Computed values

crystal  space group  system  functional  result
PdZrSi  P31m, No. 157  -  HSEsol  density of states within about 0.4 eV of the Fermi energy 0.342 states/eV per atom
SnSTe  R3m, No. 160  -  TM  density of states within about 0.4 eV of the Fermi energy 0.266 states/eV per atom
In4AuPd7  Cm, No. 8  distant dopant pair  DFT-HSE06  density of states within about 0.4 eV of the Fermi energy 0.268 states/eV per atom
Pd3Ti2  C2/m, No. 12  substitutional Cd on the Ti site, 1 out of 12  DFT-PBEsol  density of states within about 0.4 eV of the Fermi energy 0.816 states/eV per atom
AlCu3Ti2  P63/mmc, No. 194  -  SOGGA  density of states within about 0.4 eV of the Fermi energy 0.907 states/eV per atom; spin polarization near the Fermi level 20.28 %; largest local spin magnetic moment μ_spin 0.889 μB
Ta4Ti3SiC4  P3m1, No. 156  substitutional Mo on the Ta site (site 1 of 4), 1 out of 16  DFT-PBEsol  density of states within about 0.4 eV of the Fermi energy 0.472 states/eV per atom
VMnGa  I4mm  neutral Ga vacancy, 27-atom cell  DFT-PBEsol  density of states within about 0.4 eV of the Fermi energy 0.809 states/eV per atom
MoW3ReS9Te  Cm  -  r2SCAN+D3(BJ)  density of states within about 0.4 eV of the Fermi energy 0.290 states/eV per atom; spin polarization near the Fermi level 13.51 %; largest local spin magnetic moment μ_spin 0.587 μB; E_mix (ref. Mo4ReS9Te and W4ReS9Te, both Cm) 2.104 meV atom⁻¹
Hf5Ge3  P63/mcm, No. 193  substitutional Ru on the Hf site (15-fold site), 1 out of 20  DFT-HSE06  density of states within about 0.4 eV of the Fermi energy 0.398 states/eV per atom
InAgAu  I4mm, No. 107  neutral Ag-on-Au antisite defect, 27-atom simulation cell  DFT-r2SCAN  density of states within about 0.4 eV of the Fermi energy 0.312 states/eV per atom
Ti2MoRu  P4/mmm  neutral Ru vacancy, 32-atom cell  DFT-PBEsol  density of states within about 0.4 eV of the Fermi energy 0.939 states/eV per atom
Al2Ti3Hf2C3  R-3m, No. 166  substitutional Sc on the Ti site (3-fold site), 1 out of 12  SG4  density of states within about 0.4 eV of the Fermi energy 0.355 states/eV per atom
Cd4Mg2YLa  P4/mmm, No. 123  -  vdW-DF-cx  density of states within about 0.4 eV of the Fermi energy 0.393 states/eV per atom
NbTa2Hf3N6  P3m1, No. 156  neutral Nb-on-Hf antisite defect (site 2 of 3), 48-atom simulation cell  r2SCAN+SOC  density of states within about 0.4 eV of the Fermi energy 0.282 states/eV per atom
Ru6Al5P  Immm  neutral Al vacancy (site 1 of 3), 24-atom cell  optPBE-vdW  density of states within about 0.4 eV of the Fermi energy 0.732 states/eV per atom
Al4CuIr3La2  C222, No. 21  -  OFR2  density of states within about 0.4 eV of the Fermi energy 0.679 states/eV per atom
Ti10VSb5  C2  neutral Ti vacancy (6-fold site), 32-atom cell  r2SCAN+SOC  density of states within about 0.4 eV of the Fermi energy 0.909 states/eV per atom
Ca8As5S  I-4, No. 82  neutral As vacancy (site 2 of 2), 28-atom simulation cell  DFT (LDA)  density of states within about 0.4 eV of the Fermi energy 0.103 states/eV per atom
Hf10MoWCu4  Cmmm  -  BEEF-vdW  density of states within about 0.4 eV of the Fermi energy 0.979 states/eV per atom
CoFeMn2  Pmm2, No. 25  substitutional Cr on the Fe site, 1 out of 8  DFT (LDA)  density of states within about 0.4 eV of the Fermi energy 1.232 states/eV per atom
RuMnCaSi2  I-4m2, No. 119  substitutional Ge on the Si site, 1 out of 10  DFT-r2SCAN  density of states within about 0.4 eV of the Fermi energy 0.450 states/eV per atom; spin polarization near the Fermi level -13.57 %; M_tot per cell 13.91 μB; largest local spin magnetic moment μ_spin 3.228 μB
Nb2SSe3  P-6m2  -  r2SCAN+D3(BJ)-ATM+SOC  density of states within about 0.4 eV of the Fermi energy 0.705 states/eV per atom
Mo4W2C5Si  P3m1, No. 156  -  r2SCAN+SOC  density of states within about 0.4 eV of the Fermi energy 0.323 states/eV per atom
Zr7LaSi4  Imma, No. 74  distant dopant pair  mBEEF  density of states within about 0.4 eV of the Fermi energy 0.712 states/eV per atom
Cd6GdLa  P-6m2, No. 187  -  DFT-PBEsol  density of states within about 0.4 eV of the Fermi energy 0.936 states/eV per atom; spin polarization near the Fermi level -35.32 %; largest local spin magnetic moment μ_spin 7.102 μB; E_mix (ref. GdCd3 and LaCd3, both P63/mmc) 8.023 meV atom⁻¹
Nb2C  Pnma  Ge substituting for C, 1 in 8  AM05  density of states within about 0.4 eV of the Fermi energy 0.543 states/eV per atom
WNbTa4P6  Imm2, No. 44  neutral P vacancy (next to 2 Nb, 3 Ta and 1 W), 36-atom simulation cell  optPBE-vdW  density of states within about 0.4 eV of the Fermi energy 0.346 states/eV per atom
NiPt4La  P6/mmm, No. 191  -  WC  density of states within about 0.4 eV of the Fermi energy 0.769 states/eV per atom
LiCu2Si  Fm-3m  Cd substituting for Cu, 1 in 16  r2SCAN+rVV10  density of states within about 0.4 eV of the Fermi energy 0.204 states/eV per atom
Cu3TiO4  Cm, No. 8  -  MS-PBEl  density of states within about 0.4 eV of the Fermi energy 0.476 states/eV per atom
Sn6Nb6Ca  P6/mmm, No. 191  substitutional Al on the Sn site (site 2 of 3), 1 out of 18  r2SCAN+rVV10  density of states within about 0.4 eV of the Fermi energy 0.500 states/eV per atom
GaCo2Y2  C2/m, No. 12  substitutional Ge on the Ga site, 1 out of 6  DFT-PBEsol  density of states within about 0.4 eV of the Fermi energy 1.017 states/eV per atom; spin polarization near the Fermi level -11.11 %; largest local spin magnetic moment μ_spin 0.442 μB